Computed values

We ran PBEsol on the (10-10) surface of Ni3In2 in P63/mmc (9.0 Å film) and found that its calculated band gap is 0.00 eV.
We ran r2SCAN on the point defect Zr<sub>Y</sub> (next to 2 C and 1 N) in C3 N1 Se4 Y8 in R-3m (dopant: Zr, 3.12%) and found that its a-axis length is 7.472 Å, its lattice parameter c is 19.58 Å, its average nearest-neighbor distance at the 3-coordinate dopant site is 2.289 Å and its relative variation of the volume per atom is -0.528 %.
When the point defect Va<sub>O</sub> (q = 0) (2-fold site) in O12 V1 W4 in I4/mmm (34-atom simulation cell) is calculated with HISS, the net spin magnetic moment per cell is 3.51 μB and the maximum spin magnetic moment on a single atom is 1.827 μB.
We ran r2SCAN on Co1 Cu2 La8 in C2/m and found that its a-axis length is 19.20 Å, its unit-cell edge length b is 3.973 Å and its lattice parameter c is 8.947 Å.
We ran HSE06 on the point defect Al<sub>Co</sub> (5-fold site) in Co2 Ge2 Y1 in Cmme (1-in-12 replacement) and found that its ΔE<sub>sub</sub> is -0.08 eV.
When the point defect Va<sub>C</sub> (q = 0) in Ag3 C6 Cd1 N6 Rb1 in P312 (34-site supercell, all Δμ = 0 relative to the elemental phases) is calculated with r2SCAN, the E<sub>form</sub> is 3.35 eV.
When Ni3Ge in I4/mmm is calculated with HSE06 (remark: doubtful: it includes the strain energy of another functional's geometry), the formation enthalpy is -0.22 eV per atom. Measurements on Ni3Ge (Pm-3m) find a formation enthalpy of -117 kJ/mol.
When the point defect Ni<sub>Cr</sub> (site 1 of 2) in Ca1 Cr1 F5 in C2/m (1-in-4 replacement) is calculated with HSE06 (remark: doubtful: it includes the strain energy of another functional's geometry), the ΔE<sub>sub</sub> is 4.83 eV.
When delafossite CuAlO<sub>2</sub> in R-3m is calculated with HLE16, the calculated largest E<sub>g</sub> near the Fermi energy is 2.618 eV and the calculated HOMO-LUMO energy gap ΔE<sub>HL</sub> is 2.618 eV.
We ran r2SCAN on the (11-20) surface of ordered Mg<sub>0.25</sub>Zn<sub>0.75</sub>S<sub>0.25</sub>Se<sub>0.75</sub> in P3m1 (t<sub>film</sub> = 9.9 Å) and found that its electron affinity χ is 3.37 eV.
We ran HSE06 on an Al-for-Bi substitution in zircon-type bismuth vanadate (1 of 6 replaced) (remark: doubtful: the result may have an error that comes from the set-up or the analysis) and found that its average nearest-neighbor distance at the 8-coordinate dopant site is 2.463 Å.
When the (100) surface of CsCaMnCl6 in C2 (13.8 Å film) is calculated with r2SCAN, the γ<sub>surf</sub> is 0.17 J/m2.